DFT results

Formula, System, Theory, Average AIM (Bader) charge of Sn [e]
monoclinic (P21/c) Hf0.5Zr0.5O2 with Sn on 6.25% of the cation sites, "clamped to the polar phase's (001) plane at +2% biaxial strain, in its own lowest orientation, one quasi-random Hf15Zr15Sn2O64 cell", r²SCAN+rVV10, 2.60